Calculated properties

When HfNbSe4 in No. 10 (P = 1 GPa) is calculated with PBE+D3(BJ), the cell volume per atom is 21.7 Å³ per atom.

We ran PBE on SSeSn2 in No. 166 (biaxially strained by -3% in the (10-10) plane) and found that its energy difference ΔE with respect to the unstrained lattice is 12.52 meV/atom and its average of the two in-plane principal stresses (tension taken as positive) is -2.470 GPa.